Computed values

[PBEsol+U] AgCu2VSe4 (P-42m): mean electron mass = 2.87 electron masses
[GGA-PBEsol] K2SrOsO6 (Fm-3m): mean electron mass = 0.80 electron masses
[LDA] hexagonal KCuS (P-6m2, No. 187): mean electron mass = 0.15 electron masses
[mBEEF] monoclinic InGaAl2Sb2As2 (Cm, No. 8) (remark: doubtful): mean electron mass = 0.08 electron masses